According to PBEsol ΔSCF on r2SCAN+rVV10 geometries, an N atom (bonded to 3 H, and to Hf of the surface; donating an H bond to O) of intact adsorbed NH3 on hydroxylated monoclinic HfO2(001), with 7.6 bridging OH per nm² (coverage 0.95 per nm²) (remark: not checked against measurements) has a N 1s binding energy shift relative to N bonded to 3 H in gas-phase NH3 of -0.36 eV.
At the r2SCAN ΔSCF on r2SCAN+rVV10 geometries level, an N atom (in C8H24MoN4; bonded to 2 C and Mo; one of 3 alike) of reacted Mo(NMe2)4 (inserted into a surface Si-O bond) on amorphous SiO2 with 4.1 F per nm² (coverage 0.69 per nm²) (remark: not checked against measurements; one small patch, and a learned potential made the glass; the surface is metastable, as it has a lower form; other products may be lower) shows a core-level N 1s binding-energy shift relative to N bonded to 2 C and Mo in gaseous Mo(NMe2)4 of 0.06 eV, an initial-state part of the N 1s shift (relative to N bonded to 2 C and Mo in gaseous Mo(NMe2)4) of 0.81 eV and a final-state (screening) part of the N 1s shift (relative to N bonded to 2 C and Mo in gaseous Mo(NMe2)4) of -0.75 eV.
According to HSE06 ΔSCF on r2SCAN+rVV10 geometries, an N atom (in C4H13N2Si; bonded to 2 H and Si) of the adsorbed product of the step N-SiH2(NEt2)* + NH2 → N-SiH(NH2)(NEt2)* + H (earlier: SiH2(NEt2)2 binds at N-H and loses NEt2 as HNEt2) on β-Si3N4(0001) with 6.0 NH2 and 6.0 NH per nm² (coverage 0.67 per nm²) (remark: not checked against measurements; the product may have lower forms) has a N 1s CLS vs. N bonded to 2 C and Si in gaseous SiH2[N(C2H5)2]2 of -0.85 eV.
At the HSE06 ΔSCF on r2SCAN geometries level, Hf on Al's site next to a vacancy of Al in wurtzite AlN (P63mc) (charge -2, atom: N with 2 Al at 1.80 Å and 1 Hf at 1.93 Å, 1.9 Å from the defect) (remark: such values missed their lab check) shows a ΔEB(N 1s) relative to the perfect crystal of -2.10 eV.
At the PBEsol ΔSCF on HSE06 geometries level, an N atom (bonded to 4 Ga at 1.91 to 1.99 Å; 2.1 Å from the defect's centre; 1.5 Å into the GaN from the interface at the Ga face (0001) of GaN) at a Ga dangling bond (backed by three N) with added O (charge -1; 0.2 Å into the GaN from the interface at the Ga face (0001) of GaN) in a stack of SiO2 on the polar faces of GaN (remark: atoms' shifts narrowly missed their lab check; one small model of the interface) shows an EB(N 1s, with defect) − EB(N 1s, same atom without defect) of -0.85 eV, a N 1s core-level shift in the initial-state approximation, with respect to the same atom in the absence of the defect of -1.01 eV and a final-state relaxation contribution to the N 1s BE shift vs. the same atom with no defect of 0.16 eV.
According to r2SCAN ΔSCF on HSE06 geometries, an N atom (bonded to 3 Si at 1.66 to 1.73 Å; 2.3 Å from the defect's centre; 3.9 Å into the amorphous Si3N4 from the interface at the N face (000-1) of Al0.25Ga0.75N) at an N vacancy (charge -1; 4.0 Å into the amorphous Si3N4 from the interface at the N face (000-1) of Al0.25Ga0.75N) in a stack of Si3N4/Al0.25Ga0.75N (polar faces) (remark: atoms' shifts narrowly missed their lab check; one small model of the interface; a bond of the stack has broken; includes this model's interface dipole) has a ΔBE(N 1s) vs. the interior average of defect-free Al0.25Ga0.75N of -0.69 eV.
According to HSE06 ΔSCF on r2SCAN+rVV10 geometries, an N atom (bonded to 3 Si, and to Si of the surface) of intact adsorbed trisilylamine on p(2×2) asymmetric-dimer phase of clean Si0.5Ge0.5(100) (coverage = 0.82/nm2) (remark: not checked against measurements; one random arrangement of the alloy; at best metastable, as a reacted form is lower) has a N 1s binding energy shift relative to N bonded to 3 Si in gas-phase SiH3(NSi2H6) of 0.27 eV.